Simulation summary

With r²SCAN+rVV10, we obtain for a surface C atom (bonded to 3 Si, and to C of the adsorbate; 0.1 Å above the adsorbate-free surface's top heavy atom) beside intact adsorbed acetylacetone (enol) on bare 4H-SiC(11-20) (coverage 0.93 per nm²) (remark: at best metastable, as a reacted form is lower) a shortest C–Si bond of 1.84 Å, a C-Si bond length (max) of 2.00 Å and a bond length from surface C to adsorbate C of 1.61 Å.